Computed values

Compound & System & Method & Remark & Reaction energy at infinite separation of both reactants and products [eV] & Reaction energy before product desorption, relative to the separated reactants [eV] & Desorption energy of the product molecule [eV] \\
\hline
Si(100) 2×1 with both atoms of every dimer bearing one H & etch step (*Si)2(*SiH)SiH + F2(g) → (*Si)2(*SiH)SiF + HF(g) (F2 replacing H), A = 1.18 nm² per surface cell & r²SCAN+rVV10 & not checked against measurements & -6.65 & -7.04 & 0.39 \\